Simulation summary

the reaction Al(C2H5)3* → Al(C2H5)2* + C2H5* on Al/Sc-terminated Al3Sc(111) precovered with 6.9 Cl per nm² (1.16 nm² cell) was studied in rev-vdW-DF2 (remark: the layer rearranges into a higher form than its reference, and a lower one may exist), where its length of the breaking Al-C bond in the transition state equals 2.81 Å, its TS imaginary mode frequency with a frozen slab (absolute value) equals 67 1/cm, its total net Bader charge of the adsorbed species in the TS geometry equals -0.45 e and its ΔE_ZPE‡ for the forward reaction equals 0.05 eV.
Within rev-vdW-DF2, the reaction Al(EtCp)Cl* → AlCl* + (EtCp)* on Al/Ru-terminated RuAl(110) is found to have a length of the breaking Al-C bond in the transition state of 2.68 Å, a TS imaginary mode frequency with a frozen slab (absolute value) of 120 1/cm, a total net Bader charge of the adsorbed species in the TS geometry of 0.11 e and a ΔE_ZPE‡ for the forward reaction of -0.01 eV.